DFT results

Formula & Space group & Functional & Volume [Å³ per atom] \\
\hline
Lu(NH$_3$)Cl$_3$ & P$\bar{1}$ & r²SCAN+rVV10 & 18 \\
Na$_2$YScTe$_4$ & P2/m & r²SCAN+rVV10 & 30 \\
Sc$_2$Br$_2$Cl & C2/m & r²SCAN+rVV10 & 27 \\
Ba$_3$Fe$_2$TcO$_9$ & P$\bar{3}$m1 & r²SCAN+U & 13 \\